DFT results

Crystal & System & Functional & Remark & Result \\
\hline
Ru (0001), bare & reaction [CH3S]* + Ru(tmm)(CO)3 → [CH3S]Ru(tmm)(CO)2* + CO (Ru(tmm)(CO)3 = tricarbonyl(trimethylenemethane)ruthenium) at a full inhibitor layer of methanethiol (bound by MeSH → CH3S* + ½ H2; 6.3 per nm²), 1.57 nm² surface unit cell & r²SCAN+rVV10 & not checked against measurements; the separated products may be too high & ΔE, separated reactants → separated products 1.17 eV \\
reaction Mo(cyclo[C(CHCH3)CHCHCHCH])(EtCp)* → Mo(EtCp)* + cyclo[C(CHCH3)CHCHCHCH]* on Mo(110) & - & rev-vdW-DF2 & this method puts whole depositions too far uphill & ΔE of reaction with adsorbates at infinite separation -0.08 eV \\